- Mg2Al2O5 (P63/mmc): DFT-r2SCAN density 3.329 g/cm³, mean distance to the nearest neighbour 1.906 Å, lattice constant a 3.110 Å, lattice constant c 21.75 Å, mean distance from the Al site to its first shell of neighbours 1.934 Å
- Sc₄Si₂N (I4/mmm): DFT-r2SCAN density 3.269 g/cm³, mean distance to the nearest neighbour 2.368 Å, lattice constant a 4.228 Å, lattice constant c 14.21 Å, mean distance from the Si site to its 9 nearest neighbours 2.935 Å
- LiCoF₄ (Cmmm): DFT-PBEsol (remark: not the ground state) density 3.733 g/cm³, mean distance to the nearest neighbour 1.907 Å, lattice constant a 6.311 Å, lattice constant b 6.550 Å, lattice constant c 3.053 Å, mean distance from the Li site to its 6 nearest neighbours 2.022 Å
- CrCo (Pm3̄m): DFT-PBEsol (remark: doubtful) density 8.322 g/cm³, mean distance to the nearest neighbour 2.432 Å, lattice constant a 2.808 Å, mean distance from the Co site to its 8 nearest neighbours 2.432 Å
- Mn2V3GaS8 (R-3m): DFT-PBEsol (remark: not the ground state) density 3.907 g/cm³, mean distance to the nearest neighbour 2.342 Å, lattice constant a 6.970 Å, lattice constant c 17.85 Å, mean distance from the V site to its 6 nearest neighbours 2.411 Å
- CrFe₃Te₄ (P4̄3m), (001) biaxial strain, ε = -3%: DFT-PBEsol density 6.975 g/cm³, mean distance to the nearest neighbour 2.476 Å, shortest distance from Te to its first shell of neighbours 2.456 Å, longest distance from Te to its first shell of neighbours 2.568 Å, strain normal to the (001) plane 2.446 %
- YRu12B6 (R-3m): DFT-r2SCAN density 9.694 g/cm³, mean distance to the nearest neighbour 2.237 Å, lattice constant a 10.02 Å, lattice constant c 8.074 Å, mean distance from the Y site to its 24 nearest neighbours 3.353 Å
- SmScP2 (R-3m): DFT-PBEsol density 5.154 g/cm³, mean distance to the nearest neighbour 2.711 Å, lattice constant a 3.890 Å, lattice constant c 18.98 Å, mean distance from the Sm site to its 6 nearest neighbours 2.824 Å
- Cs2PtAs2 (Cmcm): DFT-r2SCAN density 5.872 g/cm³, mean distance to the nearest neighbour 2.893 Å, lattice constant a 7.048 Å, lattice constant b 15.01 Å, lattice constant c 6.530 Å, mean distance from the As site to its 3 nearest neighbours 2.480 Å
- TiRuNi₃Co₃ (Amm2): DFT-PBEsol density 9.126 g/cm³, mean distance to the nearest neighbour 2.417 Å, lattice constant a 4.130 Å, lattice constant b 8.264 Å, lattice constant c 5.351 Å, mean distance from the Co site to its 14 nearest neighbours 2.622 Å
- NbNi₃ (R3̄m): DFT-r2SCAN density 9.252 g/cm³, mean distance to the nearest neighbour 2.511 Å, lattice constant a 5.094 Å, lattice constant c 19.33 Å, shortest distance from Ni to another atom 2.473 Å
- LaPdSb (P63/mmc): DFT-r2SCAN density 7.942 g/cm³, mean distance to the nearest neighbour 2.890 Å, lattice constant a 4.616 Å, lattice constant c 16.64 Å, mean distance from the Pd site to its 7 nearest neighbours 3.058 Å
- Pt₃Ag₇ (Amm2): DFT-PBEsol density 13.88 g/cm³, mean distance to the nearest neighbour 2.800 Å, lattice constant a 4.043 Å, lattice constant b 4.027 Å, lattice constant c 19.70 Å, mean distance from the Ag site to its 12 nearest neighbours 2.835 Å
- Co₂Al₂Pb (P3̄m1): DFT-r2SCAN density 8.191 g/cm³, mean distance to the nearest neighbour 2.412 Å, lattice constant a 4.249 Å, lattice constant c 4.915 Å, mean distance from the Pb site to its 6 nearest neighbours 2.562 Å
- MnFe2Si (Fm-3m), -1% biaxial strain in the (001) plane: DFT-PBEsol density 7.704 g/cm³, mean distance to the nearest neighbour 2.389 Å, shortest distance from Mn to its first shell of neighbours 2.389 Å, longest distance from Mn to its first shell of neighbours 2.389 Å, strain normal to the (001) plane 1.758 %
- MnCo₂Mg₃ (P4/mmm): DFT-r2SCAN density 4.248 g/cm³, mean distance to the nearest neighbour 2.655 Å, lattice constant a 3.272 Å, lattice constant c 8.969 Å, mean distance from the Mg site to its first shell of neighbours 2.882 Å
- Y₂S₂Te (I4/mmm): DFT-PBEsol density 4.717 g/cm³, mean distance to the nearest neighbour 2.834 Å, lattice constant a 4.399 Å, lattice constant c 13.44 Å, mean distance from the Y site to its 4 nearest neighbours 2.628 Å
- Rh₈Ge (I4/mmm): DFT-r2SCAN density 11.99 g/cm³, mean distance to the nearest neighbour 2.685 Å, lattice constant a 8.061 Å, lattice constant c 3.817 Å, mean distance from the Rh site to its 12 nearest neighbours 2.691 Å
- Fe₄PdMn₄ (I4/mmm): DFT-r2SCAN density 7.322 g/cm³, mean distance to the nearest neighbour 2.603 Å, lattice constant a 8.234 Å, lattice constant c 3.676 Å, mean distance from the Pd site to its 12 nearest neighbours 2.716 Å
- GdCuAl₄Ge₂ (R3̄m): DFT-PBEsol density 5.276 g/cm³, mean distance to the nearest neighbour 2.540 Å, lattice constant a 4.119 Å, lattice constant c 30.46 Å, mean distance from the Gd site to its 6 nearest neighbours 2.932 Å
- In₇Ge₅ (Pmm2): DFT-r2SCAN density 6.913 g/cm³, mean distance to the nearest neighbour 2.996 Å, lattice constant a 3.189 Å, lattice constant b 10.35 Å, lattice constant c 8.495 Å, mean distance from the Ge site to its 12 nearest neighbours 3.172 Å
- Pb3Fe2O4Cl2 (I4/mmm): DFT-r2SCAN density 7.792 g/cm³, mean distance to the nearest neighbour 2.370 Å, lattice constant a 4.031 Å, lattice constant c 22.77 Å, mean distance from the Pb site to its first shell of neighbours 2.642 Å
- ScHfP2 (P4/mmm): DFT-r2SCAN density 6.528 g/cm³, mean distance to the nearest neighbour 2.620 Å, lattice constant a 3.722 Å, lattice constant c 5.240 Å, mean distance from the Hf site to its 6 nearest neighbours 2.628 Å
- LiSe (P6₃/mmc): DFT-PBEsol density 3.809 g/cm³, mean distance to the nearest neighbour 2.577 Å, lattice constant a 4.155 Å, lattice constant c 10.02 Å, mean distance from the Se site to its first shell of neighbours 2.448 Å
- Cd₈S₅SeTe₂ (P2/m): DFT-r2SCAN density 6.381 g/cm³, mean distance to the nearest neighbour 2.778 Å, lattice constant a 6.939 Å, lattice constant b 3.992 Å, lattice constant c 13.30 Å, β of the conventional cell 100.1 °
- RbGdTe₂ (R3̄m): DFT-PBEsol density 5.640 g/cm³, mean distance to the nearest neighbour 3.224 Å, lattice constant a 4.489 Å, lattice constant c 25.20 Å, mean distance from the Gd site to its 6 nearest neighbours 3.098 Å
- Sc₂CoGa₂ (Amm2): DFT-r2SCAN density 5.617 g/cm³, mean distance to the nearest neighbour 2.546 Å, lattice constant a 3.232 Å, lattice constant b 4.153 Å, lattice constant c 12.70 Å, mean distance from the Co site to its 9 nearest neighbours 2.651 Å
- Mn₅Pt (Cmmm): DFT-r2SCAN density 8.922 g/cm³, mean distance to the nearest neighbour 2.725 Å, lattice constant a 3.888 Å, lattice constant b 11.55 Å, lattice constant c 3.895 Å, mean distance from the Pt site to its 12 nearest neighbours 2.739 Å
- RhNi₇ (Fm3̄m), (001) biaxial strain, ε = -0.8%: DFT-PBEsol density 9.865 g/cm³, mean distance to the nearest neighbour 2.468 Å, shortest distance from Rh to its first shell of neighbours 2.468 Å, longest distance from Rh to its first shell of neighbours 2.489 Å, strain normal to the (001) plane 0.936 %
- In₅GaAl₂Sb₈ (Cm), (001) biaxial strain, ε = +2%: DFT-PBEsol density 6.732 g/cm³, mean distance to the nearest neighbour 2.878 Å, shortest distance from Ga to its first shell of neighbours 2.758 Å, longest distance from Ga to its first shell of neighbours 3.842 Å, strain normal to the (001) plane -1.726 %
- RbNiSe₂ (C2/c): DFT-PBEsol density 4.896 g/cm³, mean distance to the nearest neighbour 2.547 Å, lattice constant a 7.001 Å, lattice constant b 11.15 Å, lattice constant c 5.735 Å, β of the conventional cell 113.8 °
- BaPtGe (P2₁3), (001) biaxial strain, ε = -1%: DFT-r2SCAN density 8.661 g/cm³, mean distance to the nearest neighbour 2.688 Å, shortest distance from Ge to its first shell of neighbours 2.436 Å, longest distance from Ge to its first shell of neighbours 2.438 Å, strain normal to the (001) plane 1.232 %